Task: estimate the DD-PBE0 on HSE06 geometries result for Al on C's site next to interstitial C in C (Fd-3m) (charge 0, spin 1/2, about C1 symmetry, nucleus: C with 4 C at 1.42 to 1.57 Å and 1 Al at 2.24 Å, 2.2 Å from the atom with the most spin).
Answer: isotropic HFCC for ¹³C 56.4 MHz, b(¹³C) (where A∥ = a + 2b) 4.63 MHz and N↑ − N↓ in the atom's Voronoi cell 0.034 electrons